* CoNiCu3 (Imm2): r2SCAN+rVV10 (remark: doubtful: it includes the strain energy of another functional's geometry) ΔH$_f$ 0.1 eV/atom
* Na2PdI6 (R-3): optB88-vdW ΔH$_f$ -1.0 eV/atom